Simulation summary

- HfBr4 (C2/c): optB88-vdW//rev-vdW-DF2 (remark: not checked against measurements; has imaginary modes) harmonic formation enthalpy at 298 K relative to solid Hf and gaseous Br2 at 1 bar -1.714 eV per atom